DFT results

At the HSE06 level, UPb2P2O10 [C2/m, monoclinic] (remark: doubtful: it relaxed to a cell whose proportions differ from the given one's by over 8%) shows a calculated E_g^dir of 4.695 eV and a hole effective mass (harmonic mean over directions) of 2.787 m_e.
At the HSE06 level, AgYSrSe3 [Cmcm, orthorhombic] shows a calculated E_g^dir of 2.450 eV.
According to HSE06, Al4GaPAs4 [Imm2, orthorhombic] (fixed InAl4PAs4 cell) has a calculated E_g^dir of 2.109 eV.
At the HSE06 level, Cd2InBiO6 [R3] shows a calculated E_g^dir of 1.405 eV.
According to DSH, Sn4H8N2S2 [C2/c, monoclinic] (under biaxial strain of -1% in the (001) plane) has a calculated E_g^dir of 3.645 eV.
According to HSE06, Zn2PbTl2S4 [C2/m, monoclinic] has a calculated E_g^dir of 2.192 eV.
At the HSE06@PBE level, GeBi2Sb2Te7 [P-3m1] (-0.75% uniaxial strain along [11-20]) shows a calculated E_g^dir of 0.517 eV.
At the HSE06 level, orthorhombic ZnSiN2 (under +3.6% shear between [100] and [010]) shows a calculated E_g^dir of 5.111 eV, a 50th-percentile optical transition energy of 10.63 eV, a strain energy per atom of 5.712 meV atom⁻¹ and a shearing stress of 4.930 GPa.
At the HSE06+D3(BJ) level, NbVO5 [P4/nmm, tetragonal] (+1.5% axial strain in the [100] direction) shows a calculated E_g^dir of 2.739 eV.
At the HSE06 level, GeSe2 [I-42d, tetragonal] (under an applied pressure of 4 GPa) shows a calculated E_g^dir of 2.586 eV and a hole effective mass (harmonic mean over directions) of 0.357 m_e. Experimentally, GeSe2 (P21/c) at ambient pressure has a band gap of 2.5 eV (crystalline).
According to HSE06, ZrGeO4 [I4_1/a, tetragonal] (under +2.25% shear between [100] and [001]) has a calculated E_g^dir of 5.979 eV, a strain energy per atom of 1.346 meV atom⁻¹ and a shearing stress of 1.843 GPa.
At the evGW0@PBEsol level, GeF4 [C2/c, monoclinic] shows a calculated E_g^dir of 11.15 eV.
At the AM05 level, Mg4CdSe3Te2 [Cm, monoclinic] shows a calculated E_g^dir of 1.788 eV.
At the TASK level, HgCdMg2Te4 [I-4, tetragonal] (+3% equibiaxial strain in (001), other strain components zero) shows a calculated E_g^dir of 2.055 eV.
According to HSE06, MoLi2Te4 [I-42m, tetragonal] (under an applied pressure of 2 GPa) has a calculated E_g^dir of 0.995 eV.
According to rSCAN, Cu2BaO2 [I4_1/amd, tetragonal] has a calculated E_g^dir of 1.743 eV.
At the GW (G₀W₀@PBEsol) level, RbK2AsF6 [Fm-3m, cubic] shows a calculated E_g^dir of 6.494 eV and a 50th-percentile optical transition energy of 13.27 eV.
At the HSE06 level, Ge3Se2Te [P3m1, trigonal] shows a calculated E_g^dir of 0.812 eV.
At the HSE06 level, YLaO3 [R-3, rhombohedral] shows a calculated E_g^dir of 5.970 eV.
At the M05-2X level, C2H5N11O2 [P-1, triclinic] (under an applied pressure of 3 GPa) shows a calculated E_g^dir of 6.058 eV.
According to M05, Ga2MgO4 [Pnma, orthorhombic] (under +1.12% shear between [100] and [010]) has a calculated E_g^dir of 5.836 eV.
At the HSE06 level, HgCdCu4Br8 [Amm2, orthorhombic] shows a calculated E_g^dir of 1.601 eV and a 50th-percentile optical transition energy of 7.822 eV.
According to r²SCAN+rVV10, NiSrH6 [R-3m, rhombohedral] has a calculated E_g^dir of 2.941 eV.
According to LDA, Sr3Ga3Ge2TaO14 [P321, trigonal] (under biaxial strain of +1% in the (0001) plane) has a calculated E_g^dir of 3.555 eV.
At the sX-LDA level, stannite HgCu2GeS4 shows a calculated E_g^dir of 1.277 eV. As measured, HgCu2GeS4 (high-temperature orthorhombic, Pmn21) has a band gap of 1.6 eV.
According to HSE06, CuBSSe [Cc, monoclinic] (under biaxial strain of -0.8% in the (100) plane) has a calculated E_g^dir of 2.389 eV, a 50th-percentile optical transition energy of 6.755 eV, a strain energy per atom of 1.392 meV atom⁻¹ and a half-trace of the in-plane stress tensor (compression negative) of -1.804 GPa.
According to HSE12, C6H8I4Hg2N2 [P-1, triclinic] (under an applied pressure of 8 GPa) has a calculated E_g^dir of 2.606 eV.
According to r2SCAN, CaSrRb2AsP [Pm, monoclinic] has a calculated E_g^dir of 1.753 eV.
According to PBEsol, C [C2/m, monoclinic] (+1% axial strain in the [100] direction) has a calculated E_g^dir of 4.702 eV. Experimentally, unstrained C (diamond, Fd-3m) has a smallest direct gap of 7.02 eV (single crystal, 295 K, type IIb, optical).
At the LDA level, La4AlGa3O12 [P-1] shows a calculated E_g^dir of 4.066 eV.
At the evGW0@PBEsol level, ε-Bi2O3 (-1% axial strain in the [100] direction) shows a calculated E_g^dir of 3.202 eV and a 50th-percentile optical transition energy of 6.940 eV. In the lab, unstrained Bi2O3 (β, tetragonal, P-421c) shows a band gap of 2.58 eV.
At the MS2 level, Bi2Ca5O2 [P4/mmm, tetragonal] shows a calculated E_g^dir of 0.699 eV.